First-principles data

The point defect Cd_Si in zinc-blende SiGe (an ordered alloy, charge 0, spin 1, about C3v symmetry, nucleus: Si with 4 Ge at 2.38 to 2.41 Å, 2.38 Å from the atom with the most spin, mean of 6 alike) was studied in HSE06 (remark: the ground state is unsure; probably depends on the cell's size), where its net spin on the atom (in its Voronoi cell) equals 0.035 electrons, its net p spin on the atom (in its PAW sphere) equals 0.011 electrons and its net d spin on the atom (in its PAW sphere) equals 0.003 electrons.